Computed values

Calculations on a V_O + NH complex near the a-La₂O₃/a-SiO₂ interface (0.5 Å into the amorphous La2O3 from interface 1) with HSE06 (remark: one site in one model; this method missed its lab check) yield a one third of the trace of the 139La hyperfine tensor A, atom with the most spin, charge state -1 of 116.1 MHz.